Simulation summary

compound  case  functional  remark  result
(111)-oriented germanium in which every top surface atom carries one F atom  etch step (*Ge)GeF3 + H2O(g) → *GeH + GeF3(OH)(g) (H2O breaking the last Ge-Ge back bond; once the site has reacted with 2 F2), 1.25 nm² cell  RPBE//r2SCAN+rVV10  not checked against measurements; an adsorbed atom starts beneath the surface  adsorption energy before reaction (negative if bound) -0.03 eV
α-cristobalite SiO2(101) with 4.9 single silanols per nm²  reaction Y-O-H* + Zr(NMe2)4 → Y-O-Zr(NMe2)3* + HNMe2 (next cycle's ligand exchange; following O-H* + YCp3 → O-Y(C5H5)2* + CpH and then O-Y(C5H5)2* + H2O → O-Y(C5H5)(OH)* + CpH and then O-Y(C5H5)(OH)* + H2O → O-Y(OH)2* + CpH; the grafted Y is bonded to three O and one OH of the surface), 1.63 nm² cell  r2SCAN+rVV10  not checked against measurements; a surface group had already gained or lost an atom, unlike in the equation; the starting fragment isn't quite the equation's  adsorption energy before reaction (negative if bound) -2.04 eV; reaction energy (from the separated reactants to the separated products) -1.47 eV; reaction energy (from the separated reactants to the adsorbed products, before desorption) -2.45 eV; desorption energy of the gaseous product 0.98 eV
hydroxylated α-Al2O3(0001) with 15.3 bridging OH per nm²  reaction O-H* + SiMe2(OMe)2 → O-SiMe2(OMe)* + MeOH (first ligand exchange), 1.37 nm² cell  HSE06-D3(BJ)//r2SCAN+rVV10  not checked against measurements  adsorption energy before reaction (negative if bound) -0.90 eV; reaction energy (from the separated reactants to the separated products) -0.27 eV; reaction energy (from the separated reactants to the separated products, at the best site found) -0.40 eV; reaction energy (from the separated reactants to the adsorbed products, before desorption) -0.96 eV; desorption energy of the gaseous product 0.69 eV
InN(0001) with co-adsorbed H on surrounding sites  reaction H2O(g) + C2H5* → OH* + C2H6(g) (exchange with a surface group; the molecule's H atom bonds to the surface group's C atom, and the rest of the molecule stays on the surface) at a surface In atom, H on three top atoms in four, a neighbouring In bears H, 1.30 nm² cell  rev-vdW-DF2//r2SCAN+rVV10  not checked against measurements  adsorption energy before reaction (negative if bound) -0.96 eV; reaction energy (from the separated reactants to the separated products) -0.79 eV; reaction energy (from the separated reactants to the adsorbed products, before desorption) -1.03 eV; desorption energy of the gaseous product 0.24 eV
hydroxylated m-HfO2(-111) (2.3 terminal OH nm⁻², 2.3 bridging OH nm⁻²)  reaction O-H* + NiCp2 → O-Ni(C5H5)* + CpH (first ligand exchange), 1.31 nm² cell  ωB97M-V//r2SCAN+rVV10  not checked against measurements  adsorption energy before reaction (negative if bound) -0.95 eV; reaction energy (from the separated reactants to the separated products, at the best site found) -0.03 eV; reaction energy (from the separated reactants to the adsorbed products, before desorption) -0.35 eV